First-principles data

r2SCAN run on TiVO3 (R3c), +2% biaxial strain parallel to (10-10), zero out-of-plane strain finished: net spin moment = 0.00 μB per atom